Simulation summary

AM05 gives α-CW$_2$ (P$\bar{3}$m1) a density of states within about 0.2 eV of the Fermi level of 0.454 states/eV per atom and a mean Fermi velocity of 7.028 10⁵ m/s.
DFT (r2SCAN) predicts that Pt$_4$CuZn$_3$ (I4/mmm) (biaxial ε$_∥$ = -3%, (110) plane) has a density of states within about 0.2 eV of the Fermi level of 0.255 states/eV per atom, an energy relative to the unstrained cell of 25.50 meV/atom and a mean in-plane stress, positive in tension of -9.597 GPa.
DFT (r2SCAN) gives Mo$_2$IrPt$_5$ (Amm2) (biaxial ε$_∥$ = +1%, (001) plane) a density of states within about 0.2 eV of the Fermi level of 0.734 states/eV per atom, an energy relative to the unstrained cell of 4.314 meV/atom and a mean in-plane stress, positive in tension of 4.685 GPa.
DFT (PBEsol) predicts that Co3Ir2Si5 (C2/m) (+1.6% uniaxial strain along [100], other dimensions held) has a density of states within about 0.2 eV of the Fermi level of 0.531 states/eV per atom, an energy relative to the unstrained cell of 2.491 meV/atom and a uniaxial stress, positive in tension of 4.165 GPa.
DFT-LDA gives Ni$_4$BPb (P4/mmm) a density of states within about 0.2 eV of the Fermi level of 0.605 states/eV per atom.
vdW-DF3-opt1 gives Zr$_2$MoGe$_2$ (P4/mbm) (remark: doubtful: the k-mesh, or the interpolation on it, may be too coarse) a density of states within about 0.2 eV of the Fermi level of 0.295 states/eV per atom.
OFR2 gives NbMoCu3Al3 (Pmm2) (-2.4% uniaxial strain along [001]) a density of states within about 0.2 eV of the Fermi level of 0.584 states/eV per atom.
HSE12s predicts that Sb$_2$Ga$_2$SSe$_5$ (P$\bar{3}$m1) (-0.5% [11$\bar{2}$0] uniaxial strain) has a density of states within about 0.2 eV of the Fermi level of 0.100 states/eV per atom.
mBEEF gives WRu (Pm$\bar{3}$m) a density of states within about 0.2 eV of the Fermi level of 1.237 states/eV per atom, a mean Fermi velocity of 4.735 10⁵ m/s, a spin polarisation near the Fermi level of 25.86 % and a largest spin moment on one atom of 0.653 μB.
DFT (r2SCAN) predicts that TiAu$_4$ (I4/m) (remark: doubtful: the average over energy may be far from the value at the Fermi level itself, and can even change the other way) has a density of states within about 0.2 eV of the Fermi level of 0.651 states/eV per atom.
SG4 predicts that MoIr$_2$Co (Cmcm) has a density of states within about 0.2 eV of the Fermi level of 0.857 states/eV per atom.
DFT (PBEsol) gives BaMn$_2$PBi (I4mm) (remark: not the ground state) a density of states within about 0.2 eV of the Fermi level of 0.757 states/eV per atom, a spin polarisation near the Fermi level of -18.85 %, a largest spin moment on one atom of 2.013 μB and an orbital moment of the most magnetic element of 0.050 μB.
DFT (r2SCAN) predicts that SnGe3Pb6 (I-4m2) (-3% biaxial strain in the (001) plane) has a density of states within about 0.2 eV of the Fermi level of 0.162 states/eV per atom, an energy relative to the unstrained cell of 10.51 meV/atom and a mean in-plane stress, positive in tension of -1.499 GPa.
BLYP gives Ti$_2$AlN MAX phase (biaxial ε$_∥$ = +0.75%, (11$\bar{2}$0) plane) a density of states within about 0.2 eV of the Fermi level of 0.480 states/eV per atom.
DFT-LDA gives VZnGa$_2$ (I$\bar{4}$m2) (+2.4% [001] uniaxial strain, lateral dimensions fixed) a density of states within about 0.2 eV of the Fermi level of 0.454 states/eV per atom, a mean Fermi velocity of 3.885 10⁵ m/s, an energy relative to the unstrained cell of 5.569 meV/atom and a uniaxial stress, positive in tension of 5.560 GPa.
v2-sregTM predicts that Ni$_3$Sn (Fm$\bar{3}$m) (16 GPa) has a density of states within about 0.2 eV of the Fermi level of 0.632 states/eV per atom and a mean Fermi velocity of 5.065 10⁵ m/s.